DFT results

When alpha-Ti (-0.5% uniaxial strain along [11-20]) is calculated with DFT-HSE06 (remark: without LO-TO splitting), the highest zone-center phonon frequency is 177 cm⁻¹.